Computed values

Calculations on tin-site aluminum in SnTe2 [P63mc] (1 in 8) with LDA (remark: doubtful: it includes the strain energy of another functional's geometry) yield an energy of substitution of -0.60 eV.
With HSE06, we obtain for a 2D slab of HfSe8Ti2V (remark: doubtful: the cells may be in different spin or electronic states, so their differences needn't come from the stated change) a maximum site-projected spin moment of 1.834 Bohr magnetons.
Calculations on a neutral sulfur monovacancy (site 4 of 6) in HgS2Zn [Pm] (24-atom cell, from the pure elements) with HSE06 (remark: doubtful: it includes the strain energy of another functional's geometry) yield a ΔE_f of 2.28 eV.
With LDA, we obtain for Ti5W [Cmmm] a formation energy from the elements of 0.02 eV/atom.
Calculations on InGa2TeSe2 [Cm] with r²SCAN+D3(BJ) yield an electron band mass of 0.13 m₀.
With r²SCAN, we obtain for the (11-20) surface plane of CGeSi6 [R3m] (9.2 Å film) an E_vac − E_F of 5.05 eV.
With HSE06, we obtain for the (010) surface plane of InN6Sc2Y3 [Cmmm] (7.1 Å film) a calculated E_g^dir of 2.190 eV.
With HISS, we obtain for the (001) surface of Sc6MnGa5 [Immm] (20.8 Å film) an E_vac − E_F of 4.05 eV.
With r²SCAN, we obtain for Al substituting for Pt in Ca3Pt2Ga4 [C2/m] (1 in 6) a DOS within ~0.4 eV of E_F of 0.453 states/eV per atom.
With TM, we obtain for Mo2NbTa2VW2 [Cmcm] (remark: doubtful: it includes the strain energy of another functional's geometry) a formation energy from the elements of -0.09 eV/atom.
Calculations on Ca2N3Nb [C2/c] with PET-MAD-S 1.6 (machine-learned potential) yield a cell volume per atom of 15.4 Å^3/atom.
With GGA-PBEsol, we obtain for hafnium-site copper in orthorhombic-II HfO2 (1 in 16) an energy of substitution of 11.41 eV.
Calculations on the (10-11) surface plane of GaMg2 [P63/mmc] (10.6 Å film) with HSE06 (remark: doubtful: it includes the strain energy of another functional's geometry) yield a surface energy γ of 0.59 J m-2.
Calculations on nickel-site cobalt in Ni3Pt [P63/mmc] (1 in 18) with r²SCAN yield a DOS within ~0.4 eV of E_F of 1.183 states/eV per atom, a spin polarization near the Fermi level of -73.42 %, a net magnetic moment of the simulation cell (spin only) of 18.05 Bohr magnetons and a maximum site-projected spin moment of 2.159 Bohr magnetons.
With r²SCAN, we obtain for the (100) surface plane of GeLaNi [P4/nmm] (8.4 Å film) a DOS within ~0.2 eV of E_F of 0.768 states/eV per atom.
With r²SCAN+rVV10, we obtain for nickel-site hafnium in rhombohedral LaNiO3 (25% Hf) a DOS within ~0.4 eV of E_F of 0.088 states/eV per atom, a spin polarization near the Fermi level of 92.26 %, a net magnetic moment of the simulation cell (spin only) of 4 Bohr magnetons and a maximum site-projected spin moment of 1.406 Bohr magnetons.